optB88-vdW//r²SCAN+rVV10 gives the reaction [C2H3O2]* + HfI4 → I* + [C2H3O2]HfI3 at a full inhibitor layer of acetic acid (bound by AcOH + OH* → C2H3O2* + H2O; 3.4 per nm²) on amorphous SiO2 with 4.1 OH per nm² (1.45 nm² cell) (remark: not checked against measurements; one patch of a glass that a learned potential made; the slab has a lower form) a transition-state energy (relative to the separated reactants) of 0.31 eV, an activation barrier (from the adsorbed state) of 1.80 eV, a reaction energy (from the separated reactants to the adsorbed products) of -0.77 eV and a reaction energy (from the separated reactants to the separated products) of 0.28 eV.